DFT results

Formula & Case & Functional & Remark & Lower limit of log10 of the uptake rate on oxidised Ru over that on SiO2 at 250 °C & Upper bound of the log10 uptake-rate ratio of oxidised Ru to SiO2 at 250 °C \\
\hline
disordered RuO2 layer on Ru(0001), with 3.8 OH per nm² (a model of ruthenium's native oxide) versus amorphous SiO2 with 4.1 OH per nm² & initial uptake of MoCl5 after the inhibitor (dimethylamino)trimethylsilane (100 Pa; a layer with a one-molecule gap in each cell wherever it stays), precursor pressure at the surface 10 Pa & transition-state theory on rev-vdW-DF2//r2SCAN+rVV10 (no better than guessing on published processes) & this method missed its lab check on sticking probabilities; first steps on ideal surfaces, not a film's selectivity; one patch of a glass that a learned potential made; the limits are for a further step that takes 1 s or no time; the slab has a lower form; this approach missed its lab check on selectivity; uptake on oxidised Ru may be too low & 1.3 & 8.4 \\